| Crystal | Space group | Method | Formation energy per atom [eV per atom] | expt. |
|---|---|---|---|---|
| BaSr2Cu3O6 | P4/mmm | r2SCAN | -1.82 | - |
| C8H8CuN2O6 | P21/c | r2SCAN+rVV10 | -0.47 | - |
| Nb2SeSBr2 | Imm2 | r2SCAN | -1.18 | - |
| Li4HfRuO6 | C2 | r2SCAN | -2.33 | - |
| LaYTeS | R3m | r2SCAN+rVV10 | -2.02 | - |
| Tl3Cr2Cl7 | I4/mmm | r2SCAN+U+rVV10 | -1.26 | - |
| EuZrS3 | Pnma | r2SCAN | -2.10 | - |
| NbNi15Si4 | P4/mmm | r2SCAN | -0.39 | - |
| Ag2Te2Se5 | Ima2 | r2SCAN+rVV10 | 0.01 | - |
| Sc7Fe2Te2 | Imm2 | r2SCAN | -0.49 | - |
| Zr2NiAsP | P63/mmc | r2SCAN | -1.30 | - |
| Ca4Pd2Ga3 | C2/m | r2SCAN | -0.59 | - |
| BaMgAu2 | R-3m | r2SCAN | -0.71 | - |
| Ba2AlSn2 | Ibam | r2SCAN | -0.62 | - |
| RaTiO3 | Pm-3m | r2SCAN | -3.26 | - |
| Ag2PS5 | Cm | r2SCAN+rVV10 | -0.10 | - |
| H3BO3 (boron trihydroxide) | P32 | r2SCAN+rVV10 | -1.63 | H3BO3 (P-1): formation enthalpy = -1087.9 kJ/mol (298 K) |
| Ti6Co2Pd | Immm | r2SCAN | -0.23 | - |
| Y8Ga3Se4S | R-3m | r2SCAN | -1.58 | - |
| Yb5Mn2O12 | C2/m | r2SCAN+U | -2.98 | - |
| FeNiPt2 | Cmmm | r2SCAN | -0.25 | - |
| Hf6Co2N | P21/c | r2SCAN | -0.59 | - |
| Y2PdPt3Al2 | P3m1 | r2SCAN | -1.20 | - |
| Mo2Rh4Pt3 | C2/m | r2SCAN | -0.22 | - |
| Ti6Mn5Ga | Immm | r2SCAN | -0.18 | - |
| CoSnF4 | P-1 | r2SCAN+U | -2.37 | - |
| CrAl5 | P6322 | r2SCAN | -0.09 | - |
| Y3Pd2Zn4 | C2/m | r2SCAN | -0.62 | - |
| Cs3ClF2 | P-3m1 | r2SCAN+rVV10 | -2.69 | - |
| NiFe5(PO4)6 | P1 | r2SCAN+U | -2.08 | - |
| CaPdScO4 | C2/c | r2SCAN | -2.46 | - |
| Mg5AuGa2 | Pbam | r2SCAN | -0.26 | - |